Task: estimate the DFT-PBEsol result for polar orthorhombic Hf0.5Zr0.5O2 (space group Pca2_1) with 3.12% of the cations replaced by Ga and 3.12% by P (zero stress, single Hf15Zr15GaPO64 SQS, single domain, axis 1 ∥ long axis, axis 3 ∥ P (fluorite reference)) (remark: not checked against measurements).
Answer: C44 76 GPa, C55 70 GPa and C66 105 GPa

Task: estimate the DFT (LDA) result for polar orthorhombic ZrO2 (space group Pca2_1) with 6.25% of the cations replaced by Ge and 6.25% by Ti (zero stress, single Zr28Ge2Ti2O64 SQS, single domain, axis 1 ∥ long axis, axis 3 ∥ P (fluorite reference)) (remark: not checked against measurements).
Answer: C44 76 GPa, C55 63 GPa and C66 107 GPa

Task: estimate the DFT (r2SCAN) result for polar orthorhombic (Pca21) Hf0.5Zr0.5O2 with Al on 3.12% of the cation sites and H on 1.56% of the anion sites (stress-free, one quasi-random Zr16Hf15AlO63H cell, single domain, axis 1 the long one and 3 along the polarization as counted from fluorite) (remark: not checked against measurements).
Answer: C44 90 GPa, C55 83 GPa and C66 124 GPa

Q: What does DFT (r2SCAN) give for polar orthorhombic HfO2 (space group Pca2_1) with 3.12% of the cations replaced by Sc and 3.12% by V (zero stress, single Hf30ScVO64 SQS, single domain, axis 1 ∥ long axis, axis 3 ∥ P (fluorite reference)) (remark: not checked against measurements)?
A: The C44 is 89 GPa, the C55 is 78 GPa and the C66 is 121 GPa.

Q: What does DFT (LDA) give for La,Ti-codoped polar orthorhombic (Pca2_1) Hf0.5Zr0.5O2 with La on 12.5% and Ti on 6.25% of the cation sites and compensating vacancies on 3.12% of the O sites (zero stress, single Hf13Zr13La4Ti2O62 SQS, single domain, axis 1 ∥ long axis, axis 3 ∥ P (fluorite reference)) (remark: not checked against measurements; the polar phase is strongly distorted)?
A: The C44 is 62 GPa, the C55 is 55 GPa and the C66 is 79 GPa.

Task: estimate the DFT (r2SCAN) result for Sr-doped, O-deficient Pca2_1 Hf0.5Zr0.5O2 with Sr on 3.12% of cation sites and O vacancies on 1.56% (charge-compensating) plus 3.12% (uncompensated) of the O sites (zero stress, single Zr16Hf15SrO61 SQS, single domain, axis 1 ∥ long axis, axis 3 ∥ P (fluorite reference)) (remark: not checked against measurements).
Answer: C44 83 GPa, C55 76 GPa and C66 114 GPa

Task: estimate the DFT (LDA) result for Gd,Si-codoped polar orthorhombic (Pca2_1) Hf0.5Zr0.5O2 with Gd on 6.25% and Si on 3.12% of the cation sites and compensating vacancies on 1.56% of the O sites (zero stress, single Zr15Hf14Gd2SiO63 SQS, single domain, axis 1 ∥ long axis, axis 3 ∥ P (fluorite reference)) (remark: not checked against measurements).
Answer: C44 72 GPa, C55 71 GPa and C66 110 GPa

Task: estimate the DFT (r2SCAN) result for non-centrosymmetric orthorhombic Pca21 ZrO2 co-substituted with N on 1.56% of the anion positions and Cl on 1.56% of the anion positions (at zero stress, Zr32O62NCl supercell without domain walls, tensor axes: 1 long axis, 3 along P (P = 0 in fluorite)) (remark: not checked against measurements).
Answer: C44 82 GPa, C55 80 GPa and C66 116 GPa

Task: estimate the DFT (r2SCAN) result for polar orthorhombic Hf0.5Zr0.5O2 (space group Pca2_1) with 3.12% of the cations replaced by Sr and 3.12% by W (zero stress, single Hf15Zr15SrWO64 SQS, single domain, axis 1 ∥ long axis, axis 3 ∥ P (fluorite reference)) (remark: not checked against measurements).
Answer: C44 86 GPa, C55 77 GPa and C66 118 GPa